Task: estimate the r2SCAN+rVV10 on rev-vdW-DF2 geometries result for an ordered monolayer of the phosphonic acid C6H6F9O3P (R-PO(OH)2 → RPO3H* + ½ H2, R = 1H,1H,2H,2H-perfluorohexyl) on bare Rh(111) (2.3 molecules per nm², 1 per cell) (remark: not checked against measurements).
Answer: grafting energy per molecule from the vapour onto the ungrafted surface (favourable when negative) -1.88 eV and work function of the bare surface 5.25 eV